Simulation summary

PBE+D3(BJ) gives the point defect Hg_In (site 2 of 2) in rhombohedral indium(II) selenide (1 in 14) an a-axis length of 4.046 angstrom, a length of lattice vector c of 24.49 angstrom, an average distance from the impurity site to the 4 nearest atoms of 2.726 angstrom and a relative change in mean atomic volume of -0.644 %. DFT-PBEsol gives the point defect As_Sb in InSb (indium monoantimonide) (1 in 16) an a-axis length of 6.491 angstrom, an average distance from the impurity site to the 4 nearest atoms of 2.673 angstrom and a relative change in mean atomic volume of -1.307 %. DFT-PBE predicts that Fe₂Co₃Ga in P4/mmm, no. 123 has an a-axis length of 2.868 angstrom, a length of lattice vector c of 8.527 angstrom, a density of 8.483 g/cm³, an average nearest-neighbor distance of 2.459 angstrom and a mean Ga–neighbor distance (8 nearest neighbors) of 2.516 angstrom. DFT-PBEsol predicts that Pt₂AgZn in Pmmm, no. 47 (under +1% of biaxial strain in the (100) plane ({100} on the underlying tetragonal axes)) has an a-axis length of 2.796 angstrom, a unit-cell edge length b of 3.705 angstrom and a length of lattice vector c of 5.815 angstrom. DFT-r2SCAN gives Bi substituting for Te (site 2 of 4) in MgCd4STe4 in Cm (1 in 20) an a-axis length of 15.01 angstrom, a unit-cell edge length b of 4.519 angstrom, a length of lattice vector c of 11.10 angstrom, an average distance from the impurity site to the 4 nearest atoms of 2.837 angstrom and a relative change in mean atomic volume of 0.251 %. DFT-PBE gives the point defect Ge_Si in TiSi (titanium monosilicide) in Cmmm, no. 65 (6.25% Ge) an a-axis length of 3.639 angstrom, a unit-cell edge length b of 4.249 angstrom, a length of lattice vector c of 3.808 angstrom, an average distance from the impurity site to the 12 nearest atoms of 2.795 angstrom and a relative change in mean atomic volume of 0.845 %. DFT-r2SCAN gives Pb₂ZrTiO₆ (lead zirconate titanate 50/50) in P4mm, no. 99 an a-axis length of 5.658 angstrom, a length of lattice vector c of 4.301 angstrom, a density of 7.833 g/cm³, an average nearest-neighbor distance of 2.043 angstrom and a mean Pb–neighbor distance (4 nearest neighbors) of 2.527 angstrom. PBE+D3(BJ) predicts that WNbSe2Te2 in P3m1 has an a-axis length of 3.452 angstrom and a length of lattice vector c of 13.21 angstrom. DFT-PBE predicts that the point defect Ga_Zn (site 2 of 2) in Mg₅Zn₃O₈ in P1̄, no. 2 (1 in 6) has an a-axis length of 3.046 angstrom, a unit-cell edge length b of 6.800 angstrom, a length of lattice vector c of 8.061 angstrom, an average distance from the impurity site to the 6 nearest atoms of 2.097 angstrom and a relative change in mean atomic volume of 1.617 %. DFT-PBEsol predicts that N substituting for O (site 2 of 6) in Hf3ZrO8 in Pmm2 (3.12% N) has an a-axis length of 3.605 angstrom, a unit-cell edge length b of 7.091 angstrom, a length of lattice vector c of 5.196 angstrom, an average distance from the impurity site to the 2 nearest atoms of 2.104 angstrom and a relative change in mean atomic volume of 0.750 %. r²SCAN+rVV10 predicts that Bi substituting for Te (site 2 of 2) in W2SSeTe2 in P3m1 (1 in 8) has an a-axis length of 3.357 angstrom, a length of lattice vector c of 13.72 angstrom, an average distance from the impurity site to the 3 nearest atoms of 2.872 angstrom and a relative change in mean atomic volume of -0.206 %. Experiment gives Ag (Fm-3m) a = 4.09 Å (fcc, in calcined multiphase oxide composite powder, XRD Rietveld refinement). DFT-r2SCAN predicts that Ag (metallic silver) has an a-axis length of 4.107 angstrom. DFT-PBEsol gives In₂Ga₃As₅ in Cm, no. 8 an a-axis length of 7.141 angstrom, a unit-cell edge length b of 4.124 angstrom and a length of lattice vector c of 17.05 angstrom. DFT-PBEsol predicts that C substituting for N (site 1 of 2) in β-Si3N4 in P63/m (1 in 24) has an a-axis length of 7.671 angstrom, a length of lattice vector c of 2.906 angstrom, an average distance from the impurity site to the 3 nearest atoms of 1.810 angstrom and a relative change in mean atomic volume of 0.947 %. DFT-PBEsol gives the point defect Na_Mg in MgInAlO₄ in R3m, no. 160 (1 in 4) an a-axis length of 3.296 angstrom, a length of lattice vector c of 25.57 angstrom, an average distance from the impurity site to the 4 nearest atoms of 2.146 angstrom and a relative change in mean atomic volume of 2.242 %. DFT-PBE gives the point defect As_Sn (next to 2 Si and 2 Sn) in Si₄GeSn₃ in P2, no. 3 (1 in 12) an a-axis length of 5.892 angstrom, a unit-cell edge length b of 5.933 angstrom, a length of lattice vector c of 5.923 angstrom, an average distance from the impurity site to the 4 nearest atoms of 2.594 angstrom and a relative change in mean atomic volume of -1.310 %.